First-principles data

transition-state theory on HSE06-D3(BJ)//r²SCAN+rVV10 with a CCSD(T) cluster correction run on hydrogen-passivated Si(100)-2×1 surface with one hydrogen atom on each dimer atom, etch step (*Si)2(*SiH)CH + HCl(g) → (*Si)(*SiH)CH2 + *SiCl (HCl breaking the C-Si back bond; C in place of the reacting Si atom), cell area 1.18 nm² (remark: r2SCAN+rVV10 missed its lab check on barriers) finished: log10 of the rate of passage through the TS in s⁻¹ per free site from the gas-phase reactant at 1 Torr and 25 °C = -19.1, log10 of the rate of passage through the TS in s⁻¹ per free site from the gas-phase reactant at 1 Torr and 250 °C = -9.6, log10 of the rate of passage through the TS in s⁻¹ per free site from the gas-phase reactant at 1 Torr and 600 °C = -4.5, log10(k/s⁻¹) for barrier crossing from the adsorbed state at 25 °C = -13.1, log10(k/s⁻¹) for barrier crossing from the adsorbed state at 250 °C = -2.3